Computed values

compound; symmetry; case; functional; remark; result
reaction Al(CH3)2Cl* → Al(CH3)Cl* + CH3* on Al/Rh-terminated RhAl(110) precovered with 5.9 Cl per nm²; -; supercell area of 1.01 nm²; harmonic transition-state theory on r²SCAN+rVV10//rev-vdW-DF2; "the same calculation in rev-vdW-DF2 missed its lab check on clean surfaces' barriers; the layer rearranges into a higher form than its reference, and a lower one may exist; an adsorbed state may be short-lived; the barrier may be too high, as the path starts above the reactants' lowest state; may be too fast, as any rise to the separated fragments isn't counted"; "decadic logarithm of the forward rate coefficient in s⁻¹ at 200 °C 7.5; decadic logarithm of the forward rate coefficient in s⁻¹ at 300 °C 8.6; decadic logarithm of the forward rate coefficient in s⁻¹ at 400 °C 9.3"
a C vacancy near the interface of SiO2 on 4H-SiC(11-20); -; 6.9 Å into the 4H-SiC from interface 1, at a site bonded to 4 Si; HSE06 hybrid DFT; one site in one model; "net spin polarization N↑ − N↓ in charge state -2 0.00 μB; closest Si–Si distance across the vacancy at charge -2 2.45 Å"
wurtzite aluminum nitride; P63mc; Sc(Al)-Zr(Al) pair, charge -1, spin 1, about Cs symmetry, nucleus: Al with 4 N at 1.80 to 1.91 Å, 3.2 Å from the atom with the most spin, mean of 2 alike; PBEsol on HSE06 geometries; the isotropic part lacks core polarization; "²⁷Al isotropic hyperfine coupling constant 11.3 MHz; axial part b of the aluminum-27 hyperfine interaction (A∥ = A_iso + 2b) 0.64 MHz"
beta-Ga2O3; C2/m; Be on Ga's site next to C on O's site, charge +1, on the O site with 3 Ga at 1.84 to 1.94 Å and the Ga site with 4 O at 1.84 to 1.87 Å, atom: Be with 2 O at 1.52 to 1.55 Å and 1 C at 1.68 Å, part of the defect; r2SCAN meta-GGA; -; ground-state partial charge on beryllium from Bader analysis 1.69 e
bare Co(0001) slab; -; "surface Co atom (bonded to 9 Co, and to Ti of the adsorbate; 0.1 Å below the adsorbate-free surface's top heavy atom; one of 2 alike) beside the adsorbed product of the step TiCl3* → TiCl2* + Cl* (earlier: TiCl4 dissociates at its bond to Cl), coverage 1.19 × 10¹⁴ cm⁻²"; r²SCAN+rVV10; the product may have lower forms; "Co-Co bond length (min) 2.36 Å; maximum Co–Co bond length 2.52 Å; Co–Ti bond length to the adsorbate 2.27 Å"
interstitial oxygen close to the interface of SiO2 with the (001) face of silicon (model 3); -; 0.1 Å into the Si from interface 1, bonded to 2 Si at charge 0, bonded to 2 Si at charge -2; r2SCAN meta-GGA; "one site in one model; its rebonding leaves an atom further out short of a bond; the same calculation in HSE06 missed its lab check"; U_eff (q = -1) -2.62 eV
Cl-modified Si(100) (10.2 Cl nm⁻² added to the bare p(2×2) buckled-dimer reconstruction); -; one impact of a neutral 5 eV H atom, 0° incidence (along the normal), aimed 0.1 Å from the top Si atom, passing an Cl 1.0 Å above the top at 1.85 Å and an Si at the top at 0.10 Å, slab temperature 0 K, depths from the uppermost host atom, positive into the slab; r²SCAN molecular dynamics; one trajectory, not a mean; "depth coordinate of the projectile at time 13.1 fs -1.84 Å; depth coordinate of the projectile at time 15.3 fs -2.44 Å; depth coordinate of the projectile at time 17.5 fs -3.03 Å"
molybdenum phosphide; P-6m2; vacancy-mediated migration of Si, occupying the Mo lattice site, associated with a missing Mo atom; PBEsol on r²SCAN geometries; "not checked against measurements; a structure wasn't relaxed in its final electronic state"; solute–vacancy binding energy (positive = attractive) 0.47 eV
interstitial H in amorphous InGaZnO4 of low density (5.24 g/cm³); -; 168-atom sample no. 6, Fermi level at the conduction band minimum, against ½H2; DD-PBE0; "a learned potential made the glass; not checked against measurements; includes a lasting rearrangement of the glass"; lowest formation energy over all sites for a hydroxyl next to two trapped electrons at charge -1 -0.76 eV
silicon carbide; P63mc; O_i at the 90° Si-core Shockley partial in the basal plane, 4H polytype, Burgers vector 1/3⟨1-100⟩, line along ⟨11-20⟩, glide plane (0001), core structure: glide set, with the single-period reconstruction, one defect per 12.3 Å of line; r2SCAN meta-GGA; -; "nearest-neighbour distance of O in the bulk, charge state 0 1.41 Å; q_Löwdin(O), bulk, defect charge 0 -0.57 e; relaxation volume Ω_rel in the bulk for charge state 0 10.0 Å3"
wurtzite Al0.86B0.14N(0001) sandwiched between short-circuited N-terminated MoN(0001) electrodes; -; thickness 8 cation layers, zigzag-chain ordering of the minority cation, MoN in the NiAs structure strained to the film's in-plane lattice, single domain, abrupt interfaces; RPBE on r²SCAN+rVV10 geometries; "the same calculation in HSE06 missed its lab check; the electrode is strained by up to 6.4%; an electrode reconstructed; sensitive to spin"; "electron Schottky barrier height with polarization pointing away from the interface 3.89 eV; n-type Schottky barrier with polarisation pointing towards the interface 2.50 eV; hole barrier height for polarization directed away from the interface 0.51 eV; hole SBH at the interface on the head side of the polarization vector 1.90 eV"
Ba-doped antipolar orthorhombic Pbca HfO2 with 6.25% Ba on the cation sites and 3.12% charge-compensating O vacancies on the O sites; -; in-plane cell vectors of the polar phase's (001) plane scaled by -2% biaxial strain, own orientation of lowest energy, one special quasi-random Hf30Ba2O62 cell; r²SCAN+rVV10; not checked against measurements; energy difference from the polar Pca2_1 film, E − E_film(Pca2_1) -56.3 meV per formula unit
ScAl; Pm-3m; V_Al–He complex, He adjacent to 8 Sc and 6 Al, E_f(vacancy) included, reference states: He gas for the solute, pure Al for the removed atom; RPBE on rescaled r²SCAN geometries; not checked against measurements; "energy of solution ΔE_sol (ZPE not included) 2.74 eV; ZPE-corrected solution energy (ZPE from r2SCAN) 2.79 eV"
Si substituting for Co at the coincidence interface of B20 CoSi(001) with N-terminated TiN(111); -; one antisite atom per 1.15 nm², matched at 6:15 surface cells, rotated by 0°, TiN strained by 1.5% and -2.4%; DFT (PBEsol); "not checked against measurements; an idealized interface, with no sites tried inside the TiN; the interface was relaxed in a higher electronic state"; impurity segregation energy at the most favourable site with respect to a substitutional lattice site in bulk CoSi (negative = exothermic) -2.63 eV
copper; Fm-3m; periodically ordered alloy containing 1 Pb_Cu per 16 Cu lattice sites, Cu15Pb (neutral, Im-3m), loaded in tension along [110] with the transverse and shear stresses relaxed; r2SCAN meta-GGA; -; "true tensile stress σ at ε = 1% 1.12 GPa; true tensile stress σ at ε = 2.5% 2.39 GPa; true tensile stress σ at ε = 5% 3.52 GPa; true tensile stress σ at ε = 6.2% 3.71 GPa; true tensile stress σ at ε = 6.8% 3.76 GPa; true tensile stress σ at ε = 7.5% 3.70 GPa"
anatase TiO2 (I41/amd) with H/(H+O) = 0.781% (4.6×10²⁰ cm⁻³); -; neutral dopants arranged periodically, fixed undoped r2SCAN cell, without spin-orbit interaction; TASK on r²SCAN geometries; the same calculation in HSE06 missed its lab check; computed dopant-induced band-gap change ΔEg between host-derived band edges 0.052 eV
aqueous [Cu(C5H10NO2S)(H2O)2]; -; "tetrahedral, singlet, ligand bound by 1 amine N and 1 thioether S; ligand, in any protonation state: L-methioninate"; ωB97M-V/SMD//B3LYP-D4 with 12 explicit outer waters; -; total outer-water charge (IAO) -0.11 e
amorphous Ru46W28N26 with one Ru atom replaced by La; -; site-averaged; r2SCAN meta-GGA; "not checked against measurements; a learned potential made the glass; some hops differ from the host atom's; only 1 site gave a value; sites were chosen for an easy hop of the host's atom"; binding energy to a neighboring Ru vacancy (positive = attractive) 2.45 eV
a-In-Zn-O (cation ratio In:Zn = 2:1); -; "O atom (bonded to 4 In; 3.10 Å from the defect) at interstitial H (charge +1; as a hydroxyl; nearest metals Zn at 2.4 Å, In at 2.5 Å, Zn at 2.5 Å, In at 2.9 Å and Zn at 3.1 Å)"; r2SCAN meta-GGA; "not checked against measurements; a learned potential made the glass; without the cell's charged background, about 0.2 eV higher per unit of positive charge; with the core hole its sign may differ"; "initial-state O 1s binding energy relative to the average for oxygen in the defect-free film 0.11 eV; initial-state O 1s core-level binding energy shift relative to the same atom in the defect-free structure 0.13 eV"
cyclo[C(CHCH2)CHCHCHCH]* ⟶ cyclo[C(CHCH)CHCHCHCH]* + H* on Ni2Al3(10-11) with Al termination; -; -; r²SCAN+rVV10//rev-vdW-DF2; not checked against measurements; ΔE of reaction with adsorbates at infinite separation 0.30 eV
dissociation of adsorbed CO2 into adsorbed CO and O on O-precovered Ir(211) (9.1 O atoms per nm²); -; supercell area of 1.09 nm²; r²SCAN+rVV10//rev-vdW-DF2; "the same calculation in rev-vdW-DF2 missed its lab check on clean surfaces' barriers; the layer has a lower arrangement that the search missed; the layer rearranges into a higher form than its reference, and a lower one may exist; the search may have missed a lower arrangement of the layer"; "activation energy (Ea) relative to the adsorbed reactant state 0.98 eV; ETS relative to the gas-phase reactant 0.57 eV"
P-segregated Ru(0001)/TaN(0001) coincidence interface, with TaN in the WC prototype and N-terminated; -; area per solute 1.01 nm², supercell with 16:13 surface cells, rotation angle 13.9°, in-plane strains in TaN of 2.2% and 2.2%; r2SCAN meta-GGA; "this method missed its lab check; an idealized interface, with no sites tried inside the TaN; the fracture surfaces are metastable"; "Rice-Wang change in work of separation per solute atom, solute on the Ru fracture surface (negative if embrittling) -1.66 eV; ΔW_sep (solute on the Ru fracture surface) -0.26 J m⁻²"
gaseous GeCl3(dmae); -; name: trichloro(2-dimethylaminoethoxy)germane; binary-encounter-Bethe (BEB) theory on G0W0 levels//ωB97X-D3(BJ); this method missed its lab check; peak total electron-impact ionisation cross-section 28.4 Å²
regular As–As bond with a single additional H atom, near the Al2O3/As-terminated GaAs(001) interface; -; 1.0 Å deep in GaAs, interface 1, top As-terminated GaAs(001)/Al2O3 interface; TASK; "one site in one model; one charge is only metastable; includes a wider rearrangement of the stack; the same calculation in HSE06 missed its lab check"; "+1/0 CTL relative to the GaAs VBM -0.03 eV; +1/-1 CTL relative to the GaAs VBM -0.03 eV"
Ta4N5; I4/m; interstitial Na; RPBE on r²SCAN geometries; not checked against measurements; heat of solution of Na from bulk sodium 0.94 eV
InAl3P4; P-43m; point defect Ca(In), alloy with ordered site occupancies; HSE06 hybrid DFT; "a lower state may be missing; a further charge may be stable; not checked against measurements"; minimum stable charge state -1 e
tantalum nitride; P-6m2; point defect Li(i); PBEsol on r²SCAN geometries; "not checked against measurements; a structure wasn't relaxed in its final electronic state"; heat of solution of Li from bulk lithium 3.07 eV
SiF2CH3 on Pt(111); -; -; rev-vdW-DF2; -; "total net Bader charge summed over the adsorbate atoms 0.54 e; ΔΦ (after minus before adsorption) at one adsorbate per 1.29 nm² -0.05 eV; highest harmonic wavenumber of the adsorbate 3029 cm-1"
zinc oxide; P63mc; wurtzite phase, under uniaxial compressive stress in the [10-10] direction; r2SCAN meta-GGA; -; "bond distance r_Zn–O (bond stretched most by the load, compressive strain 10%) 1.971 Å; bond distance r_Zn–O (bond stretched most by the load, compressive strain 12%) 1.974 Å; bond distance r_Zn–O (bond stretched most by the load, compressive strain 14%) 1.980 Å; bond distance r_Zn–O (bond stretched most by the load, compressive strain 16%) 1.989 Å; bond distance r_Zn–O (bond stretched most by the load, compressive strain 18%) 2.009 Å"
monoclinic hafnium oxide; P21/c; In(Hf)-Nb(Hf) pair, charge -1, spin 1/2, about C1 symmetry, nucleus: Hf with 7 O at 2.05 to 2.25 Å, 3.4 Å from the atom with the most spin; DD-PBE0 on HSE06 geometries; "hardly checked against measurements for such a metal; the isotropic part lacks core polarization"; "Hf-177 isotropic HFCC 5.46 MHz; dipolar ¹⁷⁷Hf hyperfine coupling constant T (A∥ = a_iso + 2T) 0.53 MHz"
uncharged 180° domain wall in a CuInP2S6-type monolayer of CuAlP2S6; -; started between two rows of mobile ions, two walls per 4 cells; DFT (PBEsol); "not checked against measurements; the wall may be at a saddle, and functionals differ widely"; "σDW (negative if stripe domains are more stable) -17.10 meV/Å; wall width (steepest-slope definition, between rows) 5.0 Å; maximum polar displacement between domain walls normalized to the single-domain value 1.04"
zirconium disilicide; Cmcm; suspended 0.42 nm diameter [001]-oriented nanowire, 3 atoms/cell, cell formula ZrSi2, 300 K, I ∥ wire axis; RPBE on rescaled r²SCAN geometries; "not checked against measurements; another spin state competes"; "conductance in the ballistic limit 1.45 G₀; ballistic conductance per unit area 0.807 ×10¹⁵ S/m²; bulk-normalized ballistic conductance per area 2.12; conductivity relative to bulk at the same constant relaxation time 1.46; percentage of ballistic conductance carried by majority-spin electrons 65 %"